First-principles data

Compound & Case & Theory & Average relative displacement of anions and cations on polarization reversal [Å] & Effective anion charge averaged over the switching path [e] \\
\hline
Ce-alloyed polar Pca2₁ HfO₂ with Ce on 12.5% of cation sites & (001) epitaxial film, biaxial strain of 0%, alloy modelled by one Hf₂₈Ce₄O₆₄ SQS, spatially uniform switching by oxygen transit through the metal planes, via Pbcm & r²SCAN+rVV10 & 0.741 & -2.05 \\
polar orthorhombic HfO₂ (space group Pca2_1) with 3.12% of the cations replaced by Mg and 3.12% by Mo & zero stress, single Hf₃₀MgMoO₆₄ SQS, homogeneous polarization switching via Pbcm, O ions crossing the cation planes & r²SCAN+rVV10 & 0.699 & -2.03 \\
polar orthorhombic ZrO₂ (space group Pca2_1) with 6.25% of the cations replaced by Mg and 12.5% by Ta & zero stress, single Zr₂₆Ta₄Mg₂O₆₄ SQS cell, homogeneous polarization switching with polar and spacer layers interchanged & r²SCAN+rVV10 & 0.550 & -1.98 \\
polar orthorhombic Hf₀.₅Zr₀.₅O₂ (space group Pca2_1) with 3.12% of the cations replaced by Ga and 3.12% by P & zero stress, single Hf₁₅Zr₁₅GaPO₆₄ SQS, homogeneous polarization switching via Pbcm, O ions crossing the cation planes & r²SCAN+rVV10 & 0.787 & -2.05 \\